YHfC4 (space group Pmmm), calcium replacing yttrium, 16.7% Ca by PBE -> density of states within about 0.4 eV of the Fermi energy 0.211 states/eV per atom
HfZrTiN3 (space group P3m1), neutral interstitial nitrogen, under +1.5% of biaxial strain in the (0001) plane, 24-atom cell by r2SCAN -> density of states within about 0.4 eV of the Fermi energy 0.313 states/eV per atom
B2 SrCd, indium replacing cadmium, 25% In by PBE+D3(BJ) -> density of states within about 0.4 eV of the Fermi energy 0.656 states/eV per atom
W2Si3C5 (space group R3m), B substituting for Si (site 2 of 3), 1 in 12 by BLYP -> density of states within about 0.4 eV of the Fermi energy 0.268 states/eV per atom
PtS2 (space group Pa-3) by LDA -> density of states within about 0.4 eV of the Fermi energy 0.640 states/eV per atom
Sn2S2SeTe (space group P3m1) by RPBE+D3 -> density of states within about 0.4 eV of the Fermi energy 0.229 states/eV per atom
Nb2W2Mo (space group I4/mmm), hafnium replacing niobium, 10% Hf by PBEsol -> density of states within about 0.4 eV of the Fermi energy 0.548 states/eV per atom
MoSi7C8 (space group R3m), Ga substituting for Si (site 5 of 7), 3.57% Ga by PBEsol (remark: doubtful: the average over energy may be far from the value at the Fermi level itself, and can even change the other way) -> density of states within about 0.4 eV of the Fermi energy 0.107 states/eV per atom
GaBSb2 (space group P3m1), neutral Ga vacancy (site 2 of 2), 32-atom cell by r2SCAN -> density of states within about 0.4 eV of the Fermi energy 0.144 states/eV per atom
CoNiSi4 (space group P4/nmm) by PBEsol -> density of states within about 0.4 eV of the Fermi energy 0.193 states/eV per atom
Hf3Ti2N5 (space group Immm), carbon replacing nitrogen (site 3 of 3), 20% C by PBEsol -> density of states within about 0.4 eV of the Fermi energy 0.347 states/eV per atom
Fe3CoNi4 (space group Pm) by PBE -> density of states within about 0.4 eV of the Fermi energy 0.956 states/eV per atom, electron spin polarization in an energy window around E_F -53.31 %, highest spin magnetic moment among all atomic sites 2.606 μB